Calculated properties

1. Fe4Pd4Ni (I4/mmm, tetragonal), (001)-oriented surface, 7.2 Å thin film: EAM (force field) surface formation energy 1.72 J/m2
2. YPdAuAg (I-4m2, tetragonal), (100)-oriented surface, 4.2 Å thin film: SevenNet-0 (machine-learned potential) surface formation energy 0.90 J/m2
3. EuCuGa3 (I4mm), (100) surface, 6.3 Å film: r2SCAN meta-GGA (remark: not the ground state) surface formation energy 1.09 J/m2
4. Mg2Ir2Al (Immm, orthorhombic), (010)-oriented surface, 8.3 Å thin film: r2SCAN meta-GGA surface formation energy 2.33 J/m2